thermally activated atomic layer deposition of CoSi₂ on the Si termination of CoSi₂(111) by alternating exposure to Co(N,N,N',N'-tetramethylethylenediamine)Cl₂ and then Si₂H₆, doses: 10 Pa for 2 s then 100 Pa for 10 s, with 5 s purges, tmeda: tetramethylethylenediamine / a mean-field microkinetic model on r2SCAN+rVV10//rev-vdW-DF2 (worse than guessing on published processes) (remark: this model missed its lab check; growth from the precursor alone may be false; the precursor already loosens a ligand as it lands; the model has no sink for the precursor's carbon, so any that stays limits growth; some by-products' volatility is assumed; saturation is unsure, as dense layers rebuild the surface; self-limited growth; the amount may depend on the film's assumed reach) / net number of Co atoms deposited per unit area per cycle at 400 °C 10 atoms/nm² / net number of Si atoms deposited per unit area per cycle at 400 °C 20 atoms/nm²
bare TiN(100), reaction MoO2Cl2 → MoO2Cl* + Cl* at a full inhibitor layer of trimethoxy(phenyl)silane (bound by SiPh(OMe)3 → SiC8H11O2* + CH3O*; 1.1 per nm²), less one molecule per cell,, 1.78 nm² cell, gas at 10 Pa / transition-state theory on optB88-vdW//r2SCAN+rVV10 (remark: not checked against measurements; the product can fall back, so it assumes a further step that takes 1 s; with estimated vibrations) / common logarithm of the net per-site reaction rate in s⁻¹ at 250 °C, competition from other reactions ignored -2.1 / common logarithm of the net per-site reaction rate in s⁻¹ at 400 °C, competition from other reactions ignored -1.4 / common logarithm of the net per-site reaction rate in s⁻¹ at 550 °C, competition from other reactions ignored -1.0
gas-phase dissociation SeH(OMe) → SeH + OCH3 / ωB97M-V//ωB97X-D3(BJ) (remark: not checked against measurements) / energy required to break the bond at T = 0 K 2.06 eV
third transition state in the aqueous cleavage of the Si-N bond of SiH-NH at a corner of the cage Si4(NH)6, whose other corners bear H (a cluster model of silicon nitride) by F⁻, 3 further explicit waters, etchant at 1 mol/L, associative path; at this point: Si-N breaks / ωB97M-V/SMD//B3LYP-D4 / WBI of the Si–N bond to the leaving group 0.19 / q_IAO(central Si) 1.58 e / leaving N atom charge (IAO) -1.01 e
S substituting for Co at the coincidence interface of Si-terminated CoSi2(111) with Ta-terminated WC-type TaN(0001), areal solute density 1/0.86 nm⁻², commensurate 7:12 surface cells, θ = 10.9°, ε(TaN) = -2.2%, -2.2% / DFT (PBEsol) (remark: the same calculation in r2SCAN missed its lab check; an idealized interface, with no sites tried inside the TaN; the conductor would break within itself first) / Rice-Wang ΔW_sep per solute, solute retained on the cleaved TaN surface (< 0 embrittling) -3.62 eV
hafnon (HfSiO₄), pair made of H at an interstitial site and F on the O site, charge 0, atom: F with 1 Si at 2.10 Å, 2 Hf at 2.17 to 2.25 Å and 6 O at 2.35 to 2.72 Å, part of the defect / r2SCAN ΔSCF (remark: such values missed their lab check, which had only other elements) / F 1s binding energy minus that of fluorine substituting for oxygen in charge state +1 -3.08 eV / F 1s initial-state CLS vs. F_O (q = +1) -2.58 eV / core-hole screening contribution to the F 1s binding-energy shift with respect to substitutional F_O with charge +1 -0.50 eV
pristine amorphous Al₂O₃, reaction MoOCl4 → MoOCl3* + Cl*, 1.11 nm² surface unit cell, gas-phase pressure of 10 Pa / transition-state theory on rev-vdW-DF2//r2SCAN+rVV10 (remark: this method missed its lab check on sticking probabilities; one patch of a glass that a learned potential made; the adsorbed molecule has a nearly broken bond) / common logarithm of the net per-site reaction rate in s⁻¹ at 150 °C, competition from other reactions ignored 3.2 / common logarithm of the net per-site reaction rate in s⁻¹ at 250 °C, competition from other reactions ignored 4.1 / common logarithm of the net per-site reaction rate in s⁻¹ at 350 °C, competition from other reactions ignored 4.1 / common logarithm of the net per-site reaction rate in s⁻¹ at 450 °C, competition from other reactions ignored 4.1
dissociation of ZrF₄ into ZrF₃ and F in the gas phase / ωB97M-V//ωB97X-D3(BJ) (remark: not checked against measurements) / energy required to break the bond at T = 0 K 6.71 eV
Rh [#225], freestanding (100) thin film (t = 1.14 nm), 6 atomic layers thick, top surface covered by an ordered oxygen overlayer at 6.9 atoms nm⁻² / RPBE on rescaled r2SCAN geometries (remark: not checked against measurements) / surface binding energy per adsorbed O atom with respect to ½ O₂ (negative if favourable, not ZPE-corrected) -1.48 eV
dissociative electron attachment to gas-phase CaCl₂ yielding CaCl⁻ + Cl / PBE0-D3(BJ)//ωB97X-D3(BJ) (remark: not checked against measurements) / thermodynamic energy threshold E_thr at 0 K 3.71 eV
H interstitial in amorphous In-Ga-Zn-O (In:Ga:Zn = 1:3:6), independent structural model 1 with 154 atoms / r2SCAN + transition-state theory (remark: a learned potential made the glass; the activation energy is too high, to judge by measurements) / activation energy of the defect diffusion coefficient, charge +1, 100–400 °C 1.18 eV / log10 of the diffusion pre-exponential factor D_0 in cm²/s, charge state +1, 100 to 400 °C -1.2
gaseous GaMeCl, name: chloro(methyl)gallium / CCSD(T)//ωB97X-D3(BJ) (remark: not checked against measurements) / vertical ionization energy 8.09 eV / adiabatic ionization energy (AIE) 6.99 eV / vertical EA 1.46 eV / adiabatic electron affinity EA_ad 1.93 eV / anion VDE 2.33 eV
reaction Ru(Me-amd)(CO)* → Ru(CO)* + Me-amd* on Al-terminated RuAl(100), Me-amd: N,N'-dimethylacetamidinate / RPBE//rev-vdW-DF2 / transition-state energy relative to the adsorbed reactant 0.55 eV
the reactant complex of the gas-phase reaction Si(CH3)3(OCH3) + Si(OH)(OSiH3)3 → Si(CH3)3(OSi(OSiH3)3) + CH3OH, singlet; second reactant: a molecular model of a lone silanol; surface modeled: silica / ωB97X-D3(BJ) / entropy relative to the separated reactants at 298 K and 1 bar -188.2 J/(mol K) / Hirshfeld group charge Q of the atoms originating from the first reactant 0.12 e
free-standing ZrO₂ slab (parent phase: polar orthorhombic Pca21, orientation: (101), cation layers: 8), polar axis ∥ c, 1×2 cell (74 Å²), OH⁻ adsorption on the (+) face and H⁺ adsorption on the (−) face, 3 each per cell / one-shot HSE06 on r2SCAN+rVV10 orbitals and geometries (remark: not checked against measurements) / relative energy of the parent bulk polymorph, referenced to bulk monoclinic P21/c 62.4 meV per cation
yttrium-doped wurtzite Al₀.₇₅Sc₀.₂₅N (16.7% of cation sites), (0001) epitaxial film, +1% biaxial strain, alloy modeled by one Al₂₈Sc₁₂Y₈N₄₈ SQS / r2SCAN meta-GGA (remark: the same calculation in r2SCAN+rVV10 missed its lab check) / ordinary component of the high-frequency dielectric tensor, E ⊥ c 5.23 / ε_∞ parallel to c 5.42